First-principles data

Crystal  Space group  System  experiment  Method  Remark  Result
TaVC  P-3m1, no. 164  Mo_V defect, 1 in 8  -  r2SCAN  -  near-Fermi-level density of states (DOS, window half-width ≈ 0.4 eV) 0.398 states/eV per atom
Cd5S4Se  Imm2  (100) surface, 4.2 Å film  -  HSE06@PBE  -  calculated energy gap 2.92 eV
diamond (C)  -  (111) surface, 4.1 Å film, hydrogen-capped  bulk C (diamond, Fd-3m): smallest direct gap = 7.02 eV (single crystal, 295 K, type IIb, optical)  PBEsol  -  calculated smallest direct gap 3.052 eV
Ge3H  -  sheet, with Cl for the outermost H  -  HSE06  -  electron affinity 5.37 eV
Ta3Nb3C4P2  R32, no. 155  -  -  PBE  -  near-Fermi-level density of states (DOS, window half-width ≈ 0.4 eV) 0.505 states/eV per atom
CdAlGaSe4  I-4, no. 82  -  -  LDA  -  formation energy per atom -0.69 eV per atom
Na2Te  Pnma, no. 62  -  -  PBE0  -  calculated max. energy gap near E_F 3.002 eV; calculated gap between the highest occupied and lowest unoccupied levels 3.002 eV
β-Si3N4  -  Sb_Si defect, 1 in 12  -  PBEsol  doubtful: it includes the strain energy of another functional's geometry  substitution energy 7.32 eV
NaBi  -  (110) film, about 14 Å thick ({100} on the underlying cubic axes)  -  r2SCAN  -  near-Fermi-level density of states (DOS, window half-width ≈ 0.2 eV) 0.430 states/eV per atom
InGaAlN3  P2_1, no. 4  (001) surface, 14.6 Å film  -  HSE06@PBE  -  calculated energy gap 2.94 eV
SrPt2  Fd-3m, no. 227  v_Sr[0] defect, 24-atom cell, Pt-rich  -  optB88-vdW  doubtful: it includes the strain energy of another functional's geometry  ΔE_f -0.22 eV
Na2BrCl  P4/mmm, no. 123  -  -  HSE06@PBE  -  calculated energy gap 5.81 eV
Ni2SSe  P-6m2, no. 187  (11-20) surface, 7.0 Å film  -  PET-OMat-S (machine-learned potential)  -  surface energy per unit area 0.25 J/m^2
gudmundite (FeSbS)  -  -  -  PBEsol  -  calculated energy gap 0.56 eV
SnSi3C4  Cm, no. 8  -  -  LDA  -  near-Fermi-level density of states (DOS, window half-width ≈ 0.4 eV) 0.236 states/eV per atom
FeNi2Zn  Pmmm, no. 47  -  -  PBEsol  -  near-Fermi-level density of states (DOS, window half-width ≈ 0.2 eV) 0.681 states/eV per atom; spin polarization near the Fermi level -49.67 %; largest single-site spin moment (m_max) 2.651 μB